DFT results

Formula	System	Method	Remark	Mo 3d5/2 binding energy (referenced to the Fermi level, calibrated to one measured line) [eV]	Mo 3d5/2 BE shift from the substrate signal [eV]
bare Mo(110)	surface Mo atom (bonded to 10 Mo, and to N of the adsorbate; 0.1 Å above the adsorbate-free surface's top heavy atom) beside intact adsorbed SiMe3(NEt2), coverage 0.89 per nm²	PBEsol ΔSCF on r2SCAN+rVV10 geometries	its lab check passed, but had no case like this	227.79	-0.11